Simulation summary

Calculations on an ordered monolayer of the thiol C11H24S (R-SH → RS* + ½ H2, R = undecyl) on pristine (110) facet of Ta (5.21 molecules/nm², 2 per cell) with r²SCAN+rVV10 on rev-vdW-DF2 geometries (remark: not checked against measurements) yield a reaction energy per molecule (from the uncoated surface and the gas, negative if favourable) of -3.74 eV and a work function of the uncoated surface of 5.02 eV. Calculations on an ordered monolayer of the thiol C4H10S (R-SH → RS* + ½ H2, R = butyl) on bare tetragonal W2N(001), of the β-Mo2N type (5.46 molecules per nm², 1 per cell) with rev-vdW-DF2 (remark: not checked against measurements; the uncoated surface has a lower, rebuilt form) yield a reaction energy per molecule (from the uncoated surface and the gas, negative if favourable) of -2.52 eV and a reaction energy per area (from the uncoated surface and the gas, negative if favourable) of -13.8 eV/nm². Calculations on an ordered monolayer of the phosphonic acid C10H6F17O3P (R-PO(OH)2 → RPO3H* + H*, R = 1H,1H,2H,2H-perfluorodecyl, H* on a surface anion) on bare MgO(100) (3.79 molecules per nm², 2 per cell) with r²SCAN+rVV10 on rev-vdW-DF2 geometries (remark: not checked against measurements; protons moved, so the layer isn't quite the equation's product; the molecules pull a cation off the surface, and may etch it) yield a reaction energy per molecule (from the uncoated surface and the gas, negative if favourable) of -3.55 eV. Calculations on an ordered monolayer of the phosphonic acid C12H27O3P (R-PO(OH)2 → RPO3H* + H*, R = dodecyl, H* on a surface anion) on bare RuO2(110) (2.55 molecules per nm², 1 per cell) with rev-vdW-DF2 (remark: not checked against measurements; r2SCAN+rVV10's magnetism here may be an artefact; without spin, though the layer may be magnetic) yield a reaction energy per molecule (from the uncoated surface and the gas, negative if favourable) of -4.35 eV and a reaction energy per area (from the uncoated surface and the gas, negative if favourable) of -11.1 eV/nm². Calculations on an ordered monolayer of the thiol C6HF5S (R-SH → RS* + ½ H2, R = pentafluorophenyl) on bare Ag(111) (3.97 molecules per nm², 2 per cell) with optB88-vdW on rev-vdW-DF2 geometries (remark: not checked against measurements; without the metal adatoms that real thiolates bind) yield a reaction energy per molecule (from the uncoated surface and the gas, negative if favourable) of -1.14 eV. Calculations on an ordered monolayer of the aminosilane C22H49NSi (O-H* + R-SiMe2(NMe2) → O-SiMe2R* + HNMe2, R = octadecyl) on α-quartz SiO2(10-10) with 7.6 vicinal silanols per nm² (2.55 molecules/nm², 2 per cell) with rev-vdW-DF2 (remark: not checked against measurements) yield a reaction energy per molecule (from the uncoated surface and the gas, negative if favourable) of -1.91 eV and a reaction energy per area (from the uncoated surface and the gas, negative if favourable) of -4.9 eV/nm². With r²SCAN+rVV10 on rev-vdW-DF2 geometries, we obtain for an ordered monolayer of the amine C10H6F17N (R-NH2 → RNH2*, R = 1H,1H,2H,2H-perfluorodecyl) on bare β-Ga2O3(010) (2.91 molecules/nm², 2 per cell) (remark: not checked against measurements; the uncoated surface has a lower, rebuilt form) a reaction energy per molecule (from the uncoated surface and the gas, negative if favourable) of -2.68 eV. Calculations on an ordered monolayer of the carboxylic acid C12H22O2 (R-COOH → RCOO* + ½ H2, R = undec-10-enyl) on bare Pt(111) (5 molecules per nm², 1 per cell) with BEEF-vdW on rev-vdW-DF2 geometries (remark: not checked against measurements) yield a reaction energy per molecule (from the uncoated surface and the gas, negative if favourable) of -0.52 eV and a work function of the uncoated surface of 5.92 eV. With BEEF-vdW on rev-vdW-DF2 geometries, we obtain for an ordered monolayer of the sulfonic acid C18H38O3S (R-SO3H → RSO3* + H*, R = octadecyl, H* on a surface anion) on clean AlN(10-10) surface (3.24 molecules/nm², 1 per cell) (remark: not checked against measurements) a reaction energy per molecule (from the uncoated surface and the gas, negative if favourable) of -6.02 eV. With optB88-vdW on rev-vdW-DF2 geometries, we obtain for an ordered monolayer of the phosphonic acid C6H7O3P (R-PO(OH)2 → RPO3* + H2, R = phenyl) on pristine (111) facet of Rh (4.6 molecules/nm², 2 per cell) (remark: not checked against measurements) a reaction energy per molecule (from the uncoated surface and the gas, negative if favourable) of -1.37 eV. With BEEF-vdW on rev-vdW-DF2 geometries, we obtain for an ordered monolayer of the alkene C9H10 (Si-H* + R-CH=CH2 → Si-CH2CH2R*, R = benzyl) on Si(111) with a full monolayer of atomic H in atop positions (5.21 molecules/nm², 2 per cell) (remark: not checked against measurements) a reaction energy per molecule (from the uncoated surface and the gas, negative if favourable) of -0.84 eV. With rev-vdW-DF2, we obtain for an ordered monolayer of the thiol C7H8S (R-SH → RS* + H*, R = benzyl, H* on a surface anion) on clean monoclinic WO3(001) (3.69 molecules/nm², 2 per cell) (remark: not checked against measurements; protons moved, so the layer isn't quite the equation's product) a reaction energy per molecule (from the uncoated surface and the gas, negative if favourable) of -1.36 eV and a reaction energy per area (from the uncoated surface and the gas, negative if favourable) of -5.0 eV/nm². Calculations on an ordered monolayer of the carboxylic acid C13H10O2 (R-COOH → RCOO* + H*, R = biphenyl-4-yl, H* on a surface anion) on clean wurtzite ZnO(10-10) slab (3.98 molecules/nm², 2 per cell) with BEEF-vdW on rev-vdW-DF2 geometries (remark: not checked against measurements) yield a reaction energy per molecule (from the uncoated surface and the gas, negative if favourable) of -2.31 eV. Calculations on an ordered monolayer of the carboxylic acid C13H10O2 (R-COOH → RCOO* + ½ H2, R = biphenyl-4-yl) on pristine (111) facet of Ir (5.24 molecules/nm², 2 per cell) with r²SCAN+rVV10 on rev-vdW-DF2 geometries (remark: not checked against measurements; a thicker slab probably binds a little more strongly) yield a reaction energy per molecule (from the uncoated surface and the gas, negative if favourable) of -1.60 eV. With optB88-vdW on rev-vdW-DF2 geometries, we obtain for an ordered monolayer of the carboxylic acid C11H5F17O2 (R-COOH → RCOO* + ½ H2, R = 1H,1H,2H,2H-perfluorodecyl) on bare Cu(110) (3.19 molecules per nm², 2 per cell) (remark: not checked against measurements; a thicker slab binds a little more weakly) a reaction energy per molecule (from the uncoated surface and the gas, negative if favourable) of -2.20 eV. Calculations on an ordered monolayer of the amine C6H7N (R-NH2 → RNH2*, R = phenyl) on clean ZrN(100) surface (3.18 molecules/nm², 1 per cell) with r²SCAN+rVV10 on rev-vdW-DF2 geometries (remark: not checked against measurements) yield a reaction energy per molecule (from the uncoated surface and the gas, negative if favourable) of -1.41 eV and a work function of the uncoated surface of 2.28 eV.